C_i at the bcc Mo Σ33 (-2 -13 5)/(-3 -3 2) asymmetric boundary (33.6°), site ranked 8 of 76 from the most stable by a learned potential, 0.72 solute atoms per nm² by PBEsol (remark: not checked against measurements) => segregation energy from its most stable site in bulk Mo (negative if bound) -1.81 eV